Simulation summary

## Ca2CuGa4Pt3 [P-4m2], substitutional lanthanum impurity at the calcium site, site fraction 1/8
r2SCAN meta-GGA results
substitution energy: -0.60 eV